First-principles data

crystal  case  method  remark  result
5-atom Nb cluster on bare β-Mo₂N(001)  energetically preferred 3D or upright adsorption geometry  DFT (PBEsol)  -  shortest Nb-Nb distance in the cluster 2.52 angstrom; closest contact with a surface N atom 2.02 angstrom; sum of the Bader charges of the cluster atoms 1.48 e; net Hirshfeld spin moment of the cluster 0.0 μ_B; cluster adhesion energy referenced to the unrelaxed gas-phase cluster in its supported shape (positive means bound) 17.49 eV
6-atom niobium nucleus on the clean distorted cubic TaN(100) surface  most stable flat-lying geometry  DFT (PBEsol)  a soft, vacancy-free slab, unlike the real crystal  shortest Nb-Nb distance in the cluster 2.61 angstrom; closest contact with a surface N atom 2.05 angstrom; sum of the Bader charges of the cluster atoms 1.72 e; net Hirshfeld spin moment of the cluster 0.0 μ_B; cluster adhesion energy referenced to the unrelaxed gas-phase cluster in its supported shape (positive means bound) 22.65 eV
niobium cluster (n = 3) on a monolayer WS₂ support  most stable flat-lying geometry  r²SCAN+rVV10  -  shortest Nb-Nb distance in the cluster 2.68 angstrom; closest contact with a surface S atom 2.33 angstrom; sum of the Bader charges of the cluster atoms 2.26 e; net Hirshfeld spin moment of the cluster 0.7 μ_B; cluster adhesion energy referenced to the unrelaxed gas-phase cluster in its supported shape (positive means bound) 5.47 eV